DFT results

r2SCAN+rVV10 run on amorphous GeSe, reaction Ge-Ge + H2 → Ge-H + H-Ge of one molecule with one Ge-Ge bond, at one 2.72 Å bond picked as typical, with the attacked Ge bonded to 2 Se and 1 Ge, and the leaving Ge to 2 Se and 2 Ge at angles of 114°, 115° and 127° to the bond, with the molecule beside it, before it reacts (remark: a learned potential made the glass) finished: distance between the attacked and leaving Ge atoms = 2.71 Å, Ge(attacked)–H(attacking, from the molecule) distance = 5.47 Å, interatomic distance between the reacting molecule's attacking H and the migrating H = 0.75 Å, distance between the leaving Ge and the transferred H = 4.68 Å